At the r2SCAN+SOC level, ordered TaPtAl0.25In0.75 (space group P-43m, #215) shows a ΔH_mix relative to TaPtAl (F-43m) and TaPtIn (F-43m) of 1.732 meV per atom.